wurtzite AlN with Er on 41.7% of the cation sites (stress-free, one quasi-random Al28Er20N48 cell, lowest unconstrained path found for polarization reversal in 48 formula units) was studied in r²SCAN+rVV10 (remark: not checked against measurements), where its energy barrier to polarisation reversal, ΔEb equals 43.4 meV per formula unit.

Within scalar-relativistic CCSD(T), a pair of neutral Br and Y atoms in vacuum (unrestricted formalism, lowest electronic state obtained) (remark: unlike r2SCAN's) is found to have a net number of unpaired electrons at 1 Å of 0.00, a net number of unpaired electrons at 1.3 Å of 2 and a net number of unpaired electrons at 1.4 Å of 0.00.

Within HISS, a near-interface Si dangling bond with three O back-bonds at SiO2/Si-strained Si0.75Ge0.25(110) (4.3 Å into the amorphous SiO2 from interface 2, total charge 0, reaction: Si• + H2 → Si-H + H) (remark: one path at one site in one model; the same calculation in HSE06 missed its lab check) is found to have a transition-state energy relative to the isolated neutral dangling bond and gas-phase H2 of 0.58 eV and a total-energy change from separated reactants to separated products of 0.20 eV.

Within HSE, a bromine substitutional on tellurium in rhombohedral germanium telluride (Δμi = 0 for all elements, relative to the elemental phases) (remark: not checked against measurements) is found to have a defect formation energy E^f for a mid-gap Fermi level of 0.23 eV, a stable charge state q at midgap EF of 1 e and a formation energy (charge +1, Fermi level at VBM) of -0.14 eV.

A Ga atom (bonded to 5 O at 1.85 to 2.13 Å) in amorphous mixed oxide of indium, gallium and zinc in the atomic proportions 4:1:1 (pristine structure from quench run 4) was studied in r²SCAN with semicore states (remark: such values missed their lab check; a learned potential made the glass; the sign means little, as η is near 1), where its ⁷¹Ga quadrupolar coupling constant C_Q equals 15.1 MHz.

Within HSE, Y/Ta co-substituted Pca2₁ ZrO2 (Y on 6.25% of cation sites, Ta on 6.25% of cation sites) (σ = 0, single SQS configuration, Zr28Y2Ta2O64) (remark: not checked against measurements) is found to have an average ion-clamped dielectric constant ε∞ of 4.67.

InSb (indium antimonide) (F-43m, cubic) (under uniaxial tension along [100], all other stress components relaxed) was studied in r²SCAN, where its true stress in tension at 30% strain equals 10.5 GPa and its true stress in tension at 32.5% strain equals 10.3 GPa.

AlClF* → AlCl* + F* on Al/Ni-terminated NiAl(110) was studied in r²SCAN+rVV10//rev-vdW-DF2 (remark: the same calculation in rev-vdW-DF2 missed its lab check), where its activation barrier relative to the adsorbed reactant equals 0.92 eV.

The etch step (*Si)2(*SiH)SiBr + H2O(g) → (*Si)2SiBr(OH) + *SiH2 (H2O breaking the Si-Si dimer bond) on hydrogen-passivated Si(100)-2×1 surface with one hydrogen atom on each dimer atom (lateral cell size: 1.18 nm²) was studied in rev-vdW-DF2//r²SCAN+rVV10 (remark: r2SCAN+rVV10 missed its lab check on barriers), where its activation barrier relative to the adsorbed reactants equals 1.42 eV, its barrier height relative to the separated reactants equals 1.15 eV, its backward barrier equals 1.84 eV and its overall reaction barrier, taken as the greatest climb from any state to one after it equals 1.42 eV.

Within HSE, an indium substitutional on lithium in ferroelectric lithium niobate (Δμi = 0 for all elements, relative to the elemental phases) (remark: not checked against measurements) is found to have a defect formation energy E^f for a mid-gap Fermi level of 0.63 eV, a stable charge state q at midgap EF of 2 e, a formation energy (charge +2, Fermi level at VBM) of -4.60 eV and a formation energy (charge +1, Fermi level at VBM) of -0.08 eV.

Within HSE, a titanium substitutional on gallium in monoclinic gallium oxide (at the 4i position with 6 O nearest neighbours at 2.00 Å on average) (remark: this method missed its lab check on levels) is found to have a zero-phonon energy for hole capture at a centre of charge 0 of 3.52 eV, a relaxation energy E_rel (hole capture, initial charge 0) of 1.06 eV, a mean phonon energy of the q → q + 1 hole-capture transition with q = 0 of 75 meV, a lower bound to the Huang-Rhys S factor for hole capture at a centre in charge state 0 of 14.1, a classical barrier for nonradiative hole capture in charge state 0 of 1.42 eV and an Eem (radiative h⁺ capture, initial charge 0) of 2.46 eV.

Within optB88-vdW//rev-vdW-DF2, the reaction Ni(iPr-dad)2(g) + 2 SiH3CH3(g) → NiSi2(s) + 8/3 CH3C(CH2)NH2(g) + 4/3 CH2CNH(g) + 11/3 C2H4(g) + 10/3 H2(g) (iPr-dad: 1,4-diisopropyl-1,4-diazabutadiene) (remark: this method missed its lab check, putting depositions too far uphill) is found to have an electronic energy of reaction of 5.70 eV, a Gibbs free energy of reaction at 200 °C and 1 bar partial pressure of each gas of -0.95 eV, a Gibbs free energy of reaction at 300 °C and 1 bar partial pressure of each gas of -2.20 eV and a Gibbs free energy of reaction at 400 °C and 1 bar partial pressure of each gas of -3.44 eV.

a pair of neutral C and Co atoms in vacuum (lowest-energy state found, μ > 0 for Co(δ+) polarity) was studied in scalar-relativistic r²SCAN, where its net electric dipole at a pair distance of 1.4 Å equals 1.65 D.

the reaction RuH2F2(g) + e⁻ → RuHF2(g) + H⁻(g) was studied in CCSD(T)//ωB97X-D3(BJ) (remark: not checked against measurements), where its 0 K thermochemical threshold energy equals 1.69 eV.

Within rev-vdW-DF2, freestanding monolayer 2H-MoTe2 with CH at the Te site is found to have a most stable charge state for EF at midgap of -1 e.

Within PBE0-D3(BJ), gaseous Y(OSiMe3)3 is found to have an Y-L bond length (L bound through O) of 2.042 angstrom, an IAO net atomic charge on the central yttrium atom of 1.50 e and a Q_Bader of the central Y of 2.27 e.

interstitial carbon near the 4H-SiC(11-20)/SiO2 interface (in a-SiO2, 0.9 Å from interface 1, bonded to 1 C + 2 Si for q = +2 and 1 C + 2 Si for q = -2) was studied in TASK (remark: one site in one model; includes a wider rearrangement of the stack; the defect moves or rebonds away from this site; not converged with the cell's size; the same calculation in HSE06 missed its lab check), where its effective U for charge state -1 equals 0.57 eV.

A sulfur substitutional on oxygen in monoclinic zirconia (on O bonded to 3 Zr at 2.09 Å on average, magnetization 1 μB per cell at charge +1 and 0 μB per cell at charge 0) was studied in DD-r²SCAN (remark: it has rearranged away from the named sites; one charge is never the lowest (negative U); from an extrapolated curve; such barriers missed their lab check, and real ones can be far lower), where its electron capture barrier Eb (classical, CCD, initial charge state q = +1) equals 1.06 eV.

Within r²SCAN-D4//ωB97X-D3(BJ), gaseous MoCl2(NCMe)2 (name: bis(acetonitrile)dichloromolybdenum) (remark: not checked against measurements) is found to have a vertical ionization energy of 6.52 eV and an adiabatic ionization energy (AIE) of 6.05 eV.

Within LAK on r²SCAN geometries, an O atom (bonded to 1 In and 2 Ga; 3.28 Å from the defect) at an O vacancy holding one H (charge -1; as H on metal; the missing O was bonded to 1 In and 2 Ga; nearest metals In at 1.5 Å, Ga at 1.7 Å, Ga at 2.7 Å, Ga at 3.5 Å and In at 3.7 Å) in amorphous InGaO_x (In/Ga = 1/1) (remark: such values missed their lab check; a learned potential made the glass; metals trap two of the electrons, and in HSE06 such forms are almost never as stable as charge +1) is found to have a nuclear quadrupole coupling constant C_Q of ¹⁷O of 4.82 MHz.

Within transition-state theory with Eckart tunneling on ωB97M-V//ωB97X-D3(BJ), the gas-phase protolysis Rh(CH2CHCH2)3 + HCOOH → Rh(CH2CHCH2)2(HCOO) + CH3CHCH2 (remark: this method missed its lab check on rates; part of the path wasn't followed, so the barrier may be higher) is found to have a log₁₀ of the second-order rate constant (cm³ molecule⁻¹ s⁻¹) in the infinite-pressure limit at 100 °C of -22.0, a log₁₀ of the second-order rate constant (cm³ molecule⁻¹ s⁻¹) in the infinite-pressure limit at 200 °C of -20.6, a log₁₀ of the second-order rate constant (cm³ molecule⁻¹ s⁻¹) in the infinite-pressure limit at 300 °C of -19.7 and a log₁₀ of the second-order rate constant (cm³ molecule⁻¹ s⁻¹) in the infinite-pressure limit at 400 °C of -18.9.

Within B3LYP-D4/C-PCM, the third transition state in the aqueous cleavage of the Ge-Ge bond of GeH(GeH3)F-GeH3 (a cluster model of germanium) by OH⁻ (3 further explicit waters, etchant at 1 mol/L, associative path; at this point: H transfer) is found to have an internuclear distance of the scissile Ge–Ge bond to the leaving group of 4.183 angstrom and an abs(ν_imag) of 1346 cm-1.

Within ωB97M-V//PBE0-D3(BJ), the gas-phase reaction [In(OEt)]2 → 2 In(OEt) (remark: not checked against measurements) is found to have a dissociation enthalpy at 298 K of 157.8 kJ mol⁻¹, a Gibbs free energy of reaction at 298 K and 1 bar of 104 kJ mol⁻¹, a Gibbs free energy of reaction at 500 K and 1 bar of 66 kJ mol⁻¹ and a Gibbs free energy of reaction at 700 K and 1 bar of 29 kJ mol⁻¹.

the gas-phase reaction HF + Si(OH)(OSiH3)3 → H2O + SiF(OSiH3)3 (second reactant: a molecular model of a lone silanol; surface modeled: silica) was studied in transition-state theory with Eckart tunneling on r²SCAN-D4//ωB97X-D3(BJ) (remark: not checked against measurements), where its log₁₀ of the second-order rate constant (cm³ molecule⁻¹ s⁻¹) in the infinite-pressure limit at 100 °C equals -22.9, its log₁₀ of the second-order rate constant (cm³ molecule⁻¹ s⁻¹) in the infinite-pressure limit at 200 °C equals -21.1, its log₁₀ of the second-order rate constant (cm³ molecule⁻¹ s⁻¹) in the infinite-pressure limit at 300 °C equals -19.9 and its log₁₀ of the second-order rate constant (cm³ molecule⁻¹ s⁻¹) in the infinite-pressure limit at 400 °C equals -19.0.

Within r²SCAN, the hydrogen–hydrogen complex (H(i)–H(i)) in cubic yttrium oxide (charge 0, atom: Y with 6 O at 2.18 to 2.64 Å, 3.6 Å from the defect) is found to have a net Bader charge on Y in the ground state of 2.20 e and an Y Bader charge variation ΔQ with respect to the perfect lattice of 0.00 e.

Within scalar-relativistic r²SCAN, a pair of neutral Ru and Hg atoms in vacuum (lowest-energy state found, μ > 0 for Hg(δ+) polarity) is found to have a net electric dipole at a pair distance of 2.6 Å of 0.35 D.

Within r²SCAN with HSE06 band edges, a chlorine interstitial in zinc-blende cadmium sulfide (F-43m, cubic) (Δμi = 0 for all elements, relative to the elemental phases) (remark: a lower state may be missing; not checked against measurements) is found to have a defect formation energy E^f for a mid-gap Fermi level of 0.99 eV and a stable charge state q at midgap EF of 1 e.

An aluminum self-interstitial in Ni5Al3 (Cmmm, orthorhombic) ((Al-Ni)_Ni split interstitial, axis close to ⟨100⟩, lattice parameter a smaller than b) was studied in RPBE + dilute-defect thermodynamics with r²SCAN vibrations (remark: not checked against measurements), where its log10 of the equilibrium defect concentration per lattice site at 400 °C in the stoichiometric crystal equals -27.7, its log10 ceq (per lattice site) at 400 °C, Al-rich by 0.2 at.% equals -27.0 and its log10 ceq (per lattice site) at 400 °C, Ni-rich by 0.2 at.% equals -28.4.

An In atom (bonded to 5 O; 2.95 Å from the defect) at interstitial H (charge +1; as a hydroxyl; nearest metals Ga at 2.5 Å, In at 2.8 Å, In at 2.9 Å, In at 3.0 Å and In at 3.0 Å) in low-density amorphous InGaZnO4 (4.75 g/cm³) was studied in r²SCAN (remark: such values missed their lab check, which had only other elements; a learned potential made the glass; includes a lasting rearrangement of the glass), where its ¹¹⁵In C_Q equals 80 MHz and its electric field gradient asymmetry parameter equals 0.03.

The reaction MoOCl4 → MoOCl3* + Cl* on amorphous Al2O3 surface with an OH density of 7.2 nm⁻² (1.11 nm² periodic slab model) was studied in optB88-vdW//r²SCAN+rVV10 (remark: r2SCAN+rVV10 missed its lab check on barriers; includes a surface proton's move; one patch of a glass that a learned potential made; the saddle may be that of another motion; the slab has a lower form), where its activation energy from the adsorbed state equals 1.19 eV.

Within LC-ωPBE-D3(BJ)/SMD//B3LYP-D4, the breaking of the Ge-H bond by aqueous HF2⁻ in germanium modeled as the cluster Ge(GeH3)2(OH)-H (1 M etchant, 3 more waters treated explicitly, associative channel) (remark: this method missed its lab check; ωB97M-V's barriers for Ge and SiGe are far above those from measured etch rates) is found to have a largest free energy barrier at 25 °C measured from the reactants or any preceding minimum of 125.6 kJ mol⁻¹ and a log10 of the reaction rate per bond in 1/s from the Eyring equation at 25 °C with 1 M etchant of -9.2.

Within scalar-relativistic Hartree-Fock, a pair of neutral Kr and La atoms in vacuum (CM-frame energies, classical scattering off the repulsive wall of the lowest electronic state found) (remark: not checked against measurements) is found to have a momentum transfer cross-section σmt at a collision energy of 100 eV of 6.06 Å², a momentum transfer cross-section σmt at a collision energy of 300 eV of 3.59 Å², a momentum transfer cross-section σmt at a collision energy of 1000 eV of 1.88 Å² and a momentum transfer cross-section σmt at a collision energy of 3000 eV of 0.986 Å².